NiPdSc2 (P4/mmm); r2SCAN; unscreened Drude plasma frequency ħω_p 6.54 eV; position of the lowest plasmon resonance 11.99 eV; localised surface plasmon Q factor (−ε_1/ε_2) for 633 nm light 0.24; fraction of incident sunlight absorbed by an opaque specimen 40 %; VLT (10 nm film) 46 %; spectral width of the hyperbolic regime 0.00 eV